Ca3(PO4)2 (space group Amm2, No. 38); r2SCAN + SOC; spin-orbit-induced spin splitting in the valence band: 0.00 meV; spin splitting of the conduction band: 0.00 meV
Cu2MgF8 (space group P21/c); r2SCAN + SOC; spin-orbit-induced spin splitting in the valence band: 0.00 meV; VB spin-splitting coefficient α: 0.00 eV Å; spin splitting of the conduction band: 0.00 meV; spin-splitting strength α in the conduction band: 0.00 eV Å
C10H10N4NiS4 (space group C2/c, No. 15); r2SCAN + SOC; spin-orbit-induced spin splitting in the valence band: 0.00 meV; VB spin-splitting coefficient α: 0.00 eV Å; spin splitting of the conduction band: 0.00 meV; spin-splitting strength α in the conduction band: 0.00 eV Å
CsBeScTe3 (space group Cmcm, No. 63); r2SCAN + SOC; spin-orbit-induced spin splitting in the valence band: 0.00 meV; VB spin-splitting coefficient α: 0.00 eV Å; spin splitting of the conduction band: 0.00 meV; spin-splitting strength α in the conduction band: 0.00 eV Å
NaScTe2 (space group R-3m, No. 166); r2SCAN + SOC; spin-orbit-induced spin splitting in the valence band: 0.00 meV; VB spin-splitting coefficient α: 0.00 eV Å; spin splitting of the conduction band: 0.00 meV; spin-splitting strength α in the conduction band: 0.00 eV Å
Ag2Mg(SeO3)2 (space group C2/m, No. 12); r2SCAN + SOC; spin-orbit-induced spin splitting in the valence band: 0.00 meV; VB spin-splitting coefficient α: 0.00 eV Å; spin splitting of the conduction band: 0.00 meV; spin-splitting strength α in the conduction band: 0.00 eV Å
Ba2SrF6 (space group Immm, No. 71); r2SCAN + SOC; spin-orbit-induced spin splitting in the valence band: 0.00 meV; VB spin-splitting coefficient α: 0.00 eV Å; spin splitting of the conduction band: 0.00 meV; spin-splitting strength α in the conduction band: 0.00 eV Å
K2Al2O3F2 (space group C2/m, No. 12); r2SCAN + SOC; spin-orbit-induced spin splitting in the valence band: 0.00 meV; VB spin-splitting coefficient α: 0.00 eV Å; spin splitting of the conduction band: 0.00 meV; spin-splitting strength α in the conduction band: 0.00 eV Å
Sc4N2Se3 (space group C2/m); r2SCAN + SOC; spin-orbit-induced spin splitting in the valence band: 0.00 meV; VB spin-splitting coefficient α: 0.00 eV Å; spin splitting of the conduction band: 0.00 meV; spin-splitting strength α in the conduction band: 0.00 eV Å
Ca2ZrSnO6 (space group R3, No. 146); r2SCAN + SOC; spin-orbit-induced spin splitting in the valence band: 1 meV; spin splitting of the conduction band: 0.00 meV
KInGa2Cl8 (space group P-3m1); r2SCAN + SOC; spin-orbit-induced spin splitting in the valence band: 0.00 meV; VB spin-splitting coefficient α: 0.00 eV Å; spin splitting of the conduction band: 0.00 meV; spin-splitting strength α in the conduction band: 0.00 eV Å
PtSO4 (space group P42/m, No. 84); r2SCAN + SOC; spin-orbit-induced spin splitting in the valence band: 0.00 meV; VB spin-splitting coefficient α: 0.00 eV Å; spin splitting of the conduction band: 0.00 meV; spin-splitting strength α in the conduction band: 0.00 eV Å
Ca10InNb5O24 (space group P1, No. 1); r2SCAN + SOC; spin-orbit-induced spin splitting in the valence band: 0.00 meV; spin splitting of the conduction band: 0.00 meV; spin-splitting strength α in the conduction band: 0.08 eV Å
Sr2CaV2O8 (space group R-3m); r2SCAN + SOC; spin-orbit-induced spin splitting in the valence band: 0.00 meV; VB spin-splitting coefficient α: 0.00 eV Å; spin splitting of the conduction band: 0.00 meV; spin-splitting strength α in the conduction band: 0.00 eV Å
C22H22Cl2S2 (space group P-1, No. 2); r2SCAN + SOC; spin-orbit-induced spin splitting in the valence band: 0.00 meV; VB spin-splitting coefficient α: 0.00 eV Å; spin splitting of the conduction band: 0.00 meV; spin-splitting strength α in the conduction band: 0.00 eV Å
Ca2SnSe4 (space group Pnma, No. 62); r2SCAN + SOC; spin-orbit-induced spin splitting in the valence band: 0.00 meV; VB spin-splitting coefficient α: 0.00 eV Å; spin splitting of the conduction band: 0.00 meV; spin-splitting strength α in the conduction band: 0.00 eV Å
ZrIBr (space group P21/m); r2SCAN + SOC; spin-orbit-induced spin splitting in the valence band: 0.00 meV; VB spin-splitting coefficient α: 0.00 eV Å; spin splitting of the conduction band: 0.00 meV; spin-splitting strength α in the conduction band: 0.00 eV Å
Ge5F12 (space group P21/c, No. 14); r2SCAN + SOC; spin-orbit-induced spin splitting in the valence band: 0.00 meV; VB spin-splitting coefficient α: 0.00 eV Å; spin splitting of the conduction band: 0.00 meV; spin-splitting strength α in the conduction band: 0.00 eV Å
LiCaYBr6 (space group P-31c, No. 163); r2SCAN + SOC; spin-orbit-induced spin splitting in the valence band: 0.00 meV; VB spin-splitting coefficient α: 0.00 eV Å; spin splitting of the conduction band: 0.00 meV; spin-splitting strength α in the conduction band: 0.00 eV Å
NaAgPdCl6 (space group P42nm); r2SCAN + SOC; spin-orbit-induced spin splitting in the valence band: 16 meV; spin splitting of the conduction band: 0.00 meV; spin-splitting strength α in the conduction band: 0.11 eV Å
AgIn(SO4)2 (space group C2/m); r2SCAN + SOC; spin-orbit-induced spin splitting in the valence band: 0.00 meV; VB spin-splitting coefficient α: 0.00 eV Å; spin splitting of the conduction band: 0.00 meV; spin-splitting strength α in the conduction band: 0.00 eV Å
C18H12BeN2O2S2 (space group Aea2, No. 41); r2SCAN + SOC; spin-orbit-induced spin splitting in the valence band: 0.00 meV; spin splitting of the conduction band: 0.00 meV
RbNaTiO3 (space group C2/c, No. 15); r2SCAN + SOC; spin-orbit-induced spin splitting in the valence band: 0.00 meV; VB spin-splitting coefficient α: 0.00 eV Å; spin splitting of the conduction band: 0.00 meV; spin-splitting strength α in the conduction band: 0.00 eV Å
SbTeBr (space group P3m1); r2SCAN + SOC; spin-orbit-induced spin splitting in the valence band: 100 meV; VB spin-splitting coefficient α: 1.3 eV Å; spin splitting of the conduction band: 17 meV; spin-splitting strength α in the conduction band: 0.73 eV Å
CsSb (space group P212121, No. 19); r2SCAN + SOC; spin-orbit-induced spin splitting in the valence band: 15 meV; VB spin-splitting coefficient α: 0.19 eV Å; spin splitting of the conduction band: 13 meV; spin-splitting strength α in the conduction band: 0.19 eV Å
C16H18OS (space group P-1); r2SCAN + SOC; spin-orbit-induced spin splitting in the valence band: 0.00 meV; VB spin-splitting coefficient α: 0.00 eV Å; spin splitting of the conduction band: 0.00 meV; spin-splitting strength α in the conduction band: 0.00 eV Å
AsSeCl (space group P21/c); r2SCAN + SOC; spin-orbit-induced spin splitting in the valence band: 0.00 meV; VB spin-splitting coefficient α: 0.00 eV Å; spin splitting of the conduction band: 0.00 meV; spin-splitting strength α in the conduction band: 0.00 eV Å
Tl2Ga2Sb2O7 (space group P-3m1, No. 164); r2SCAN + SOC; spin-orbit-induced spin splitting in the valence band: 0.00 meV; VB spin-splitting coefficient α: 0.00 eV Å; spin splitting of the conduction band: 0.00 meV; spin-splitting strength α in the conduction band: 0.00 eV Å
InGeNbO6 (space group P42nm, No. 102); r2SCAN + SOC; spin-orbit-induced spin splitting in the valence band: 0.00 meV; spin splitting of the conduction band: 0.00 meV
Ca2PaN3 (space group Immm, No. 71); r2SCAN + SOC; spin-orbit-induced spin splitting in the valence band: 0.00 meV; VB spin-splitting coefficient α: 0.00 eV Å; spin splitting of the conduction band: 0.00 meV; spin-splitting strength α in the conduction band: 0.00 eV Å
RhI3 (space group C2/m, No. 12); r2SCAN + SOC; spin-orbit-induced spin splitting in the valence band: 0.00 meV; VB spin-splitting coefficient α: 0.00 eV Å; spin splitting of the conduction band: 0.00 meV; spin-splitting strength α in the conduction band: 0.00 eV Å
RbCaInBr6 (space group P-31c); r2SCAN + SOC; spin-orbit-induced spin splitting in the valence band: 0.00 meV; VB spin-splitting coefficient α: 0.00 eV Å; spin splitting of the conduction band: 0.00 meV; spin-splitting strength α in the conduction band: 0.00 eV Å